{"compound": "Sc₃Co₄Hg", "space_group": "#166", "method": "SevenNet-0 (machine-learned potential)", "lowest optical phonon at the zone centre (negative if imaginary) [cm⁻¹]": 66.74}
{"compound": "C₄H₈N₁₀O₈", "space_group": "#2", "method": "HSE06+D3(BJ)", "calculated smallest direct gap [eV]": 3.908}
{"compound": "TlNiGaF₆", "space_group": "#149", "method": "PBEsol", "remark": "doubtful", "hole mass (harmonic mean over directions) [m_e]": 6.820}
{"compound": "LuCr₂AlO₆", "space_group": "#146", "system": "on the lattice of ScCr2AlO6", "method": "r2SCAN+rVV10", "largest spin moment on one atom [μB]": 2.546}
{"compound": "TiWCo₉Cu", "space_group": "#160", "system": "+0.75% uniaxial strain along [1-100]", "method": "r2SCAN", "remark": "doubtful", "density of states within about 0.4 eV of the Fermi level [states/eV per atom]": 0.805, "spin polarisation near the Fermi level [%]": -63.72, "largest spin moment on one atom [μB]": 1.653, "energy relative to the unstrained cell [meV/atom]": 0.426, "uniaxial stress, positive in tension [GPa]": 1.525}
{"compound": "Cd3PbSe4", "space_group": "Pm-3m", "method": "PET-MAD-S 1.6 (machine-learned potential)", "lowest optical phonon at the zone centre (negative if imaginary) [cm⁻¹]": 35.61}
{"compound": "Sn2SiGe5C2", "space_group": "Cm", "system": "+2% biaxial strain in the (001) plane", "method": "PBEsol", "density of states within about 0.2 eV of the Fermi level [states/eV per atom]": 0.074, "energy relative to the unstrained cell [meV/atom]": 6.715, "mean in-plane stress, positive in tension [GPa]": 2.884}
{"compound": "BaNbP₂", "space_group": "#166", "method": "r2SCAN", "volume [Å³ per atom]": 22.6}
{"compound": "CsAgRuCl6", "space_group": "P312", "method": "r2SCAN", "formation energy [eV per atom]": -1.05}
{"compound": "LiScPdGe", "space_group": "P-43m", "system": "-1.5% biaxial strain in the (111) plane", "method": "PET-MAD-S 1.6 (machine-learned potential)", "energy relative to the unstrained cell [meV/atom]": 4.182, "mean in-plane stress, positive in tension [GPa]": -2.770}
{"compound": "KBaGeO₃F", "space_group": "#187", "method": "HSE06@PBE", "calculated band gap [eV]": 4.58}
{"compound": "CaAuAs", "space_group": "#109", "method": "mBEEF", "formation energy [eV per atom]": -0.98}